First-principles data

Compound & Symmetry & Case & Method & Remark & Result \\
\hline
gas-phase dissociative electron attachment e⁻ + GaH2(OMe) → GaH(OMe)⁻ + H & - & - & B2GP-PLYP-D3(BJ)//ωB97X-D3(BJ) & not checked against measurements & thermochemical threshold energy at 0 K 1.87 eV \\
Nb$_{3}$Be$_{2}$ & P4/mbm, tetragonal & - & r2SCAN + SOC + Boltzmann transport & the same calculation in r2SCAN missed its lab check; the mean free path is too short for Boltzmann transport to be reliable & phonon-limited resistivity at 673 K (along a) 119 μΩ cm; phonon-limited resistivity at 673 K (along c) 68.1 μΩ cm; phonon-limited resistivity at 673 K (averaged over directions) 95.3 μΩ cm \\
aqueous oxidation of the Si-Si bond of Si(SiH3)F2-SiH3 (a cluster model of silicon) by H2O2 with F⁻ & - & nonconcerted oxidation, 3 additional explicit H₂O, 1 M preformed etchant complex & DLPNO-CCSD(T)/CBS//B3LYP-D4 plus ωB97M-V/SMD solvation & this method missed its lab check & Gibbs energy of the reactant complex relative to the separated reactants (25 °C) 23.5 kJ/mol; Gibbs energy of the first transition state relative to the separated reactants (Si-O forms and 2 H transfers, 25 °C) 29.5 kJ/mol; Gibbs energy of the intermediate relative to the separated reactants (adduct, 25 °C) 12.5 kJ/mol; Gibbs energy of the second transition state relative to the separated reactants (Si-O forms, Si-Si breaks, O-O breaks and 3 H transfers, 25 °C) 34.4 kJ/mol; Gibbs energy of the product complex relative to the separated reactants (25 °C) -570.1 kJ/mol \\
antipolar orthorhombic (Pbca) ZrO2 with Gd on 6.25% of the cation sites and compensating vacancies on 1.56% of the O sites & - & clamped to the polar phase's (001) plane at -2% biaxial strain, in its own lowest orientation, one quasi-random Zr30Gd2O63 cell & r2SCAN+rVV10 & not checked against measurements & shortest edge of the pseudocubic cell 4.986 Å; middle edge of the pseudocubic cell 5.171 Å; longest edge of the pseudocubic cell 5.287 Å \\
low-density non-crystalline InGaZnO$_{4}$ (mass density 5.24 g/cm³) & - & O atom (bonded to 2 In and 1 Zn; 3.83 Å from the defect) at interstitial H (charge -1; as a hydroxyl; nearest metals Zn at 2.4 Å, Zn at 2.4 Å, Ga at 2.7 Å, In at 3.0 Å and Zn at 3.4 Å) & HSE06 on r2SCAN geometries & such values missed their lab check; a learned potential made the glass; metals trap two of the electrons, and in HSE06 such forms are almost never as stable as charge +1; includes a lasting rearrangement of the glass & quadrupole coupling C_Q of ¹⁷O 4.65 MHz \\
[Ga(H$_{2}$O)$_{6}$]³⁺(aq) + C$_{6}$H$_{5}$O$_{3}$⁻(aq) ⇌ [Ga(C$_{6}$H$_{5}$O$_{3}$)(H$_{2}$O)$_{4}$]²⁺(aq) + 2 H$_{2}$O & - & ligand, in any protonation state: maltolate & ωB97M-V/SMD//B3LYP-D4 with no outer waters & this method missed its lab check; the method's mean absolute error on like measurements is 8.1 log units & log10 of the binding constant at 25 °C 26.9; standard Gibbs energy of reaction at 25 °C -153.8 kJ/mol \\
atomic I adsorbed on Si-terminated hexagonal MoSi2(10-11) & - & - & detailed balance with unit sticking on rev-vdW-DF2 & this method missed its lab check on binding energies; the surface itself rearranges & log10 of the desorption rate constant in s⁻¹ (200 °C) -14.0; log10 of the desorption rate constant in s⁻¹ (300 °C) -9.1; log10 of the desorption rate constant in s⁻¹ (400 °C) -5.7 \\
the reaction SiOC(CH3)(CHC(CH3)(O))* → acac* + Si* on Ru(0001) & - & acac: acetylacetonate & optB88-vdW//rev-vdW-DF2 & the same calculation in rev-vdW-DF2 missed its lab check & activation barrier from the adsorbed reactant 0.42 eV \\
gas-phase reaction between GeCl$_{4}$ and SiCl$_{3}$ yielding GeCl$_{3}$ and SiCl$_{4}$ by abstraction & - & - & r2SCAN-D4//ωB97X-D3(BJ) & - & reaction enthalpy at 298 K -71.8 kJ/mol \\
gas-phase reaction W((CH3)3CN)2(N(CH3)2)2 → W((CH3)3CN)2(N(CH3)2) + N(CH3)2 & - & - & a collision-limit estimate on ωB97M(2)//PBE0-D3(BJ) with Lindemann falloff & not checked against measurements & log10 of an upper bound on the rate constant in s⁻¹ (300 °C, in 100 Pa of N2) -12.3 \\
reaction C2* → 2 C* on Al-terminated γ-TiAl(110) & - & - & optB88-vdW//rev-vdW-DF2 & not checked against measurements & reaction energy (each species adsorbed separately) -0.38 eV \\
alpha-aluminum(III) oxide & R$\bar{3}$c, rhombohedral & Mo interstitial & r2SCAN with HSE06 band edges & a lower state may be missing; an unsure finite-size correction; the guest may have taken a host atom's site; such peaks were too low in GaN & emission peak if radiative (hole capture at charge +2) 1.60 eV \\